Calculated properties

Crystal, Space group, Method, Result
o-CsCu₅S₃(111) surface, -, r2SCAN, surface energy γ 0.35 J/m²
TaAl(110) surface, Cmmm, r2SCAN, work function φ 3.78 eV